Calculated properties

With r²SCAN+rVV10, we obtain for trichloro(cyclopentadienyl)hafnium adsorbed on a full inhibitor layer of bis(dimethylamino)dimethylsilane (bound by SiMe2(NMe2)2 → SiC4H12N* + C2H6N*; 1.3 per nm²), less one molecule per cell, on bare (110) face of tungsten (1.48 nm² cell) (remark: the inhibitors move aside, over an unknown barrier) a closest Cl···W contact, Cl of the molecule to W of the surface of 2.53 Å, a closest Hf···W contact, Hf of the molecule to W of the surface of 2.86 Å, a vertical distance of the precursor's Hf above the undisturbed layer's highest heavy atom of -1.1 Å and a net QTAIM (Bader) charge of the adsorbed species of -0.75 e.